r²SCAN predicts that the (11-1) surface of Cs4P2Se9 in C2/c has an E_surf of 0.2 J/m^2.
r²SCAN gives TmMg3Au2 in Pmc21 (remark: 4f moments left out) a total magnetic moment per atom of 0.0 μB per atom.
r²SCAN predicts that Cu2CdGeTe2S2 in C2 has a γ_min for Γ-point modes with ω > 50 cm⁻¹ of -1.53, a mode Grüneisen parameter of the highest-frequency zone-center phonon of 1.76, a pressure coefficient of the highest zone-center phonon frequency of 9.24 cm⁻¹ per GPa, an ω_max(Γ) without LO-TO splitting of 332 cm⁻¹, a pressure slope dν/dP of the highest-wavenumber Raman band of 9.24 cm⁻¹ per GPa and a B (hydrostatic compression) of 63 GPa.
r²SCAN gives Pd4Au in Immm (remark: the magnetic order is undecided) a largest local moment of 0.38 μ_B, a saturation magnetization of 0.19 T, an abs(P(EF)) of 70 % and an energy of the lowest non-ferromagnetic order relative to the ferromagnetic state of 3 meV per magnetic atom.
GGA-PBEsol gives a (100) slab of Th2Al2C3 in Pnnm an E_surf of 1.6 J/m^2.
AMSET without the carriers' screening of phonons (r²SCAN's bands fitted to HSE06's, with spin-orbit coupling) predicts that ZnInAsS in R3m has a μh (AMSET, 600 K) of 45 cm2/V·s, a maximum p-type power factor at 600 K from AMSET of 9.8 μW/(cm K²), a Seebeck coefficient calculated with AMSET at 600 K and a hole concentration of 10¹⁹ cm⁻³ of 297 μV K⁻¹, a figure of merit zT at 600 K and optimal hole doping, using an assumed value of κl of 0.33, an AMSET hole mobility along the second-best axis at 600 K of 65 cm2/V·s and a 1/τ_POP (holes, pure crystal, 600 K) of 90.9 per ps.
HSE06 with spin-orbit coupling where it matters, over all directions gives In2TiO5 in Pnma (carriers: electrons) a conduction-band effective mass of 0.33 m_e.
perturbation theory for the dielectric response (r²SCAN) gives NaTeF5 in Pnma a high-frequency dielectric constant ε∞ used in the polaron model of 2.19.